r²SCAN predicts that substitutional F at the O site in low-density amorphous InGaZnO₄ (ρ = 5.24 g/cm³) (charge -1, as a fluoride ion, with two electrons trapped near it, with F bonded to Zn at 2.05 Å, Zn at 2.15 Å, In at 2.30 Å) (remark: a learned potential made the glass; in a larger cell the conduction band may take its electrons; the ion has left its site, so it's more like an interstitial near a neutral vacancy) has a highest harmonic wavenumber of the defect's atoms, with the host held of 356 cm-1 and a Bader charge of that F of -0.80 e.